Calculated properties

According to r²SCAN, Pd4CoCu3O8 (space group R-3m) has a D(E) averaged from about 0.4 eV below to about 0.4 eV above EF of 0.412 states/eV per atom, a spin polarization near EF of -22.07 % and a maximum local spin moment of 0.803 Bohr magnetons.